Simulation summary

1. RuMo4 in I4/mmm, no. 139, at 3 GPa: DFT-PBE cell volume per atom 15.5 Å³ per atom
2. InGaAl2S6 in R3: MACE-MPA-0 (machine-learned potential) cell volume per atom 19.2 Å³ per atom
3. K6ZnS4 in P63mc, no. 186: DFT-r2SCAN (remark: doubtful) reciprocal of the direction-averaged inverse hole effective mass 1.609 mₑ
4. anatase-type tin(IV) oxide: GW (G₀W₀@PBE) calculated electronic band gap 3.13 eV; vs expt.: SnO2 (P42/mnm): band gap = 3.6 eV (bulk)
5. HfVO4 in Cmmm, no. 65, +1.6% uniaxial strain along [100]: PW91 density of electronic states g(E) within roughly 0.2 eV on either side of the Fermi level 0.555 states/eV per atom, spin polarisation near the Fermi level 100 %, largest local magnetic moment (spin contribution) 0.916 μB
6. rubidium trifluorocadmate (RbCdF3) in Pm-3m, no. 221: DFT (LDA) (remark: doubtful) reciprocal of the direction-averaged inverse hole effective mass 0.847 mₑ
7. Mn2Fe3Pt4Ni3 in Amm2, no. 38, -1.5% uniaxial strain along [001]: DFT-PBE calculated electronic band gap 0.00 eV
8. Au3PdCu4Sn4 in Amm2, no. 38, -0.75% uniaxial strain along [100]: DFT-PBEsol density of electronic states g(E) within roughly 0.4 eV on either side of the Fermi level 0.299 states/eV per atom, uniaxial stress σ (positive in tension) -1.058 GPa
9. cadmium tetraphosphide (CdP4) in P21/c, no. 14, +2.25% uniaxial strain along [001], other dimensions held: SevenNet-0 (machine-learned potential) E_strain 2.099 meV per atom, uniaxial stress σ (positive in tension) 1.408 GPa
10. TaNb3P4 in C2, +3% biaxial strain in the (010) plane: DFT-PBEsol longest Nb–neighbour distance in the first coordination sphere 2.574 Å, lattice strain perpendicular to the (010) planes -2.485 %
11. Ge5Si in P-3m1, no. 164, -3% biaxial strain in the (0001) plane: PET-OMAD-S (machine-learned potential) cell volume per atom 21.2 Å³ per atom
12. HfSeTe, atomically thin sheet: DFT-r2SCAN EA 4.72 eV
13. Ga3Al3P2As4 in P3m1, +3.38% shear strain between [1-100] and [0001]: GFN1-xTB (tight binding) E_strain 2.048 meV per atom, shear stress τ 0.862 GPa
14. NbMoAs4 in Cm, no. 8, -1.2% uniaxial strain along [010]: RPBE+SOC density of electronic states g(E) within roughly 0.2 eV on either side of the Fermi level 0.473 states/eV per atom
15. L10 CoNi in P4/mmm, at 10 GPa: DFT-r2SCAN lowest optical-branch frequency at the BZ center (negative for an imaginary mode) 209.1 cm-1
16. Pb3N2P2 in Pm, no. 6: DFT-PBE average Pb-site bond length (first coordination sphere) 2.485 Å
17. GaAlN2 in P3m1, +1% uniaxial strain along [11-20]: DFT (LDA) E_strain 0.926 meV per atom, uniaxial stress σ (positive in tension) 3.008 GPa
18. TiSnSe4 in P3m1, +2% biaxial strain in the (0001) plane: PBE+D3(BJ) calculated electronic band gap 0.00 eV
19. Ta3Cr3N4 in P4mm, no. 99, on the lattice of Ta3W3N4: DFT-PBEsol (remark: doubtful) magnetization M 0.11 Bohr magnetons per atom
20. Zn4S3Se in P3m1, no. 156, +2% uniaxial strain along [11-20]: DFT-PBEsol calculated smallest valence-to-conduction band gap at the same k-point 1.472 eV
21. hcp iridium, at 20 GPa: WC density of electronic states g(E) within roughly 0.2 eV on either side of the Fermi level 1.081 states/eV per atom
22. Mg2Zn3O5 in R3m, at 2 GPa: DFT-PBE cell volume per atom 12.1 Å³ per atom
23. BaAl2TiO6 in P4/mmm, no. 123, on the lattice of BaAl2ZrO6: DFT-PBEsol calculated smallest valence-to-conduction band gap at the same k-point 0.901 eV
24. In3Li5O4 in C2/m, no. 12: MACE-MPA-0 (machine-learned potential) (remark: doubtful: it relaxed to a cell whose proportions differ from the given one's by over 8%) lowest optical-branch frequency at the BZ center (negative for an imaginary mode) -229.8 cm-1